DFT results

## iron niobium sulfide (FeNbS₅) in P2₁/m
r²SCAN+rVV10 results
plasma frequency ω_p: 1.44 eV
RMS Fermi velocity: 2.65 ×10⁵ m/s
bulk resistivity × electron mean free path: 70.2 ×10⁻¹⁶ Ω m²
minimum unscreened plasma frequency: 0.28 eV
maximum Drude plasma frequency: 2.37 eV
ρλ product along the best axis: 27.0 ×10⁻¹⁶ Ω m²

## Rb3U2PuO9 in P3m1
r²SCAN+U results
average Rb Bader charge: 0.84 e
average U Bader charge: 2.92 e
average Pu Bader charge: 2.49 e
average O Bader charge: -1.20 e

## LiMn4O8 in P212121
HSE06 hybrid DFT results
calculated E_g (direct): 2.64 eV

## C₁₀H₄Ba₂O₉ in C2/c
r²SCAN+rVV10 shifted to the HSE06 gap results
principal index of refraction at λ = 589 nm with vibration direction 7° from c: 1.70
refractive index (589 nm, nearly ⊥ bc plane): 1.94
n (E ∥ b, λ = 589 nm): 1.96